DFT results

crystal & case & functional & remark & quadrupole coupling C_Q of ¹⁷O [MHz] \\
\hline
In-Ga-Zn oxide (amorphous, 2:1:2 metal atomic ratio) & O atom (bonded to 1 Ga and 3 Zn at 1.91 to 2.05 Å), quenched sample no. 2, free of defects & HSE06 on r²SCAN geometries & such values missed their lab check; a learned potential made the glass & -1.40 \\